When Ti4CoAl3 (Cm, monoclinic) is calculated with DFT-LDA, the density of states within about 0.2 eV of the Fermi level is 0.986 states/eV per atom.
When Ag3Mn3VS8 (R-3m) is calculated with PET-OMat-S (machine-learned potential), the lowest optical phonon at the zone centre (negative if imaginary) is 32.67 cm⁻¹.
We ran TPSSh on MgHgTe2 (Pmn21, orthorhombic) and found that its calculated smallest direct gap is 1.289 eV.
When Pt2Se3 (Cmcm, orthorhombic) is calculated with r2SCAN+rVV10, the volume is 23 Å³ per atom.
When MgZnSe2 (P-6m2) is calculated with DFT (PBEsol), the lattice constant a is 4.353 Å, the lattice constant c is 5.647 Å, the density is 4.437 g/cm³, the mean distance to the nearest neighbour is 2.513 Å, the shortest distance from Mg to its first shell of neighbours is 2.513 Å and the longest distance from Mg to its first shell of neighbours is 2.824 Å.
We ran r2SCAN meta-GGA on anti-K2NiF4-type Ca4As2O ((100) plane strained biaxially by +0.75%) and found that its calculated band gap is 1.6 eV.
When GaAlSTeSe (P1) (-1.5% biaxial strain in the (100) plane, other dimensions held) is calculated with HSE06 hybrid DFT, the onset of strong absorption (10 per μm) is 3.395 eV, the reflectance at 589 nm is 21.11 %, the refractive index at 589 nm is 2.700, the extinction coefficient at 589 nm is 0.000, the refractive index at 193 nm is 2.505 and the extinction coefficient at 193 nm is 2.272.
When InGa3S4 (R3m, rhombohedral) is calculated with rev-vdW-DF2, the volume is 23 Å³ per atom.
We ran SCAN on Mn2C (Pnnm, orthorhombic) (under uniaxial strain of +0.8% in the [010] direction) (remark: doubtful) and found that its volume is 10 Å³ per atom.
We ran PBEsol+DMFT on Co9B2Ge4 (I-42m, tetragonal) (under uniaxial strain of +4.5% in the [001] direction) and found that its largest lasting moment of a d shell in the paramagnet is 0.301 μB, its largest instantaneous moment of a d shell is 1.431 μB and its mass enhancement of the quasiparticles is 1.591.
When Zr2Si (I4/mcm, tetragonal) (+1.5% uniaxial deformation along [001], cell otherwise fixed) is calculated with optB88-vdW, the density of states within about 0.2 eV of the Fermi level is 0.586 states/eV per atom.
When Nb4CrCuB4 (P4/m, tetragonal) is calculated with PET-OMat-S (machine-learned potential), the formation energy is -0.6 eV per atom.